Simulation summary

According to DFT (PBE), In$_{2}$AlP$_{2}$As (No. 156) (remark: without LO-TO splitting) has a highest-frequency Γ mode without LO–TO splitting of 411 1/cm. At the DFT (PBE) level, CoIrNi$_{2}$CuAl$_{5}$ (No. 6) shows a calculated band-gap energy of 0.00 eV. According to PBE+D3(BJ), Sn$_{2}$CdO$_{3}$ (No. 35) has a density of 6.543 g/cc, a mean NN distance of 2.195 Å, a unit-cell edge length a of 5.436 Å, a lattice constant c of 4.549 Å and a ⟨d⟩ from the Cd site to its 4 NNs of 2.255 Å. At the DFT (PBEsol) level, Ta3Ti2V2C7 (R-3m) (-1.5% biaxial strain in the (11-20) plane) shows an average volume per atom of 9.8 Å³/atom.